DFT results

Ga substituting for W in HfWSi in Pnma (1 in 8) was studied in DFT-HSE06, where its substitution energy E_sub equals 1.24 eV.

Within optB88-vdW, the (110) face of cubic Ba₂MgSO₆ in Fm-3m (5.5 Å film) is found to have a conduction band minimum below the vacuum level of 2.97 eV.